First-principles data

PBE run on CaLaO6Ru2 in Fm-3m, #225 finished: lattice constant a = 7.899 Å, density = 6.429 g/cm³, mean distance to the nearest neighbour = 2.138 Å
PBEsol run on δ2-MoN, (0001) in-plane biaxial strain of +1% finished: lattice constant a = 2.861 Å, lattice constant c = 5.607 Å, density = 9.188 g/cm³, mean distance to the nearest neighbour = 2.166 Å, shortest distance from Mo to its first shell of neighbours = 2.166 Å, longest distance from Mo to its first shell of neighbours = 2.166 Å; vs experiment: unstrained MoN (hexagonal): density = 9.18 g/cm³ (theoretical density)